Calculated properties

crystal; symmetry; system; functional; result
Sr4AsI5; P2/m; (001) surface; HSE06, as a correction to r²SCAN+rVV10; "HSE06 ionization potential of the most stable surface 5.71 eV; EA (HSE06) 3.32 eV"
Fe2GaB2; I41/amd; -; r2SCAN; "noncollinear stabilization energy relative to the most stable collinear configuration 0.0 meV per magnetic atom; energy gain of noncollinear order at fixed geometry 0.0 meV per magnetic atom; energy lowering from the most stable planar or collinear to a non-coplanar spin structure 0.0 meV per magnetic atom; energy gain of the lowest magnetic state found (collinear or noncollinear) over the trial's own order 0.0 meV per magnetic atom; net magnetization per magnetic atom after relaxation of the spin directions 1.50 μB; magnetisation μ₀M with spins free to rotate 0.77 T"
BiRh2Te3; Pc; -; r2SCAN; bulk modulus K 101 GPa
ZnGaON; Pmn21; Li on Zn's site; derived from HSE06, and from the study of a defect (r²SCAN, against HSE06's band edges, with one trapped carrier's self-interaction removed); distance from the dopant's acceptor transition level to the nearer of the VBM and CBM 0.96 eV
Cr2Mg3O9; P2_1/m; -; r2SCAN; formation energy -2.3 eV/atom
Li8Na2O5; C2/m; -; evGW0; calculated bandgap energy 7.1 eV
ZrAl4C4; P-3m1; neutral C vacancy; r2SCAN; ΔM_tot per vacancy 0.00 μB
VBO4; I-4; -; r2SCAN; volume 14 Å³ per atom